With r²SCAN+U, we obtain for triclinic ZrNi2O4 (P1, triclinic) a density of 6.01 g/cm³ and an energy above competing phases of 52 meV/atom.